{"formula": "Ga2GeSiO7", "sg": "Cm", "case": "(010) surface, 12.2 Å film", "xc": "DFT (PBE)", "surface energy [J/m2]": 1.37}
{"formula": "In2Ga3AlN6", "sg": "P3m1", "case": "neutral Al antisite on the In site (Al_In) (site 2 of 2), relative to the pure elements, supercell of 36 atoms", "xc": "DFT (r2SCAN)", "formation energy [eV]": -3.57}
{"formula": "GST-124 (GeSb2Te4)", "sg": "R3m", "case": "two-dimensional crystal, 1-layer", "xc": "rev-vdW-DF2", "remark": "doubtful", "ionization potential [eV]": 5.20}
{"formula": "HfSSe", "sg": "P3m1", "case": "two-dimensional crystal, thickness of 3 layers", "xc": "DFT (r2SCAN)", "remark": "doubtful", "ionization potential [eV]": 6.05}
{"formula": "HfTiGe2Si2", "sg": "F222", "case": "(110) slab, t_film = 4.3 Å", "xc": "DFT (PBE)", "work function [eV]": 3.56}
{"formula": "Zn2SSe", "sg": "P-4m2", "xc": "DFT (PBE)", "lattice constant a [Å]": 3.947, "lattice constant c [Å]": 5.583, "density [g/cm³]": 4.617, "mean distance to the nearest neighbour [Å]": 2.397, "mean distance from Zn to its 4 nearest neighbours [Å]": 2.418}
{"formula": "zirconium(IV) oxide (ZrO2)", "sg": "P42/nmc", "case": "(100) slab, t_film = 5.4 Å", "xc": "hybrid DFT (HSE06)", "ionization potential [eV]": 5.91}
{"formula": "zirconium titanate (ZrTiO4)", "sg": "I-4m2", "case": "(100) slab, t_film = 5.8 Å", "xc": "r²SCAN+D3(BJ)", "electron affinity [eV]": 3.86}
{"formula": "Sc2O2Se", "sg": "I4/mmm", "xc": "DFT (PBEsol)", "volume [Å³/atom]": 14.4}
{"formula": "La3YO6", "sg": "P3m1", "case": "(11-20) surface, 5.8 Å film", "xc": "r²SCANh", "electron affinity [eV]": 0.77}
{"formula": "TiMoAl4", "sg": "P2/m", "xc": "PET-OMat-S (machine-learned potential)", "lowest optical phonon at the zone centre (negative if imaginary) [cm⁻¹]": 113.7}
{"formula": "Sb4Ga2Se6Te3", "sg": "Cm", "case": "sheet, 1 layer", "xc": "PBE+D3(BJ)", "remark": "doubtful", "electron affinity [eV]": 4.06}
{"formula": "InAlSb2", "sg": "P3m1", "case": "(11-20) slab, t_film = 6.7 Å", "xc": "HSE06@PBE", "calculated band gap [eV]": 0.98}
{"formula": "CoAl", "sg": "P-6m2", "case": "(11-20) surface, 8.1 Å film", "xc": "DFT (PBEsol)", "remark": "doubtful", "spin polarisation near the Fermi level [%]": -34.33}
{"formula": "TiVSi2", "sg": "Cmmm", "xc": "DFT (PBEsol)", "formation energy [eV/atom]": -0.49}
{"formula": "Si2GeSn", "sg": "R3m", "case": "-2.4% biaxial strain in the (0001) plane", "xc": "SCAN", "density of states within about 0.4 eV of the Fermi level [states/eV per atom]": 0.107}